Calculated properties

Formula & Case & Functional & Remark & Surface stress component parallel to the 7.55 Å lattice vector (positive = tensile) [N/m] & τ_⊥ (surface stress normal to the 7.55 Å cell edge, tension positive) [N/m] & Magnitude of the surface shear stress along the 7.55 Å cell edge [N/m] \\
\hline
a free-standing (101) film of 4 cation layers cut from anatase (I41/amd) TiO2 & 2×1 cell, with 2 HCl taken up on each face per 39 Å² cell & r2SCAN+rVV10 & not checked against measurements & 0.44 & 0.86 & 0.01 \\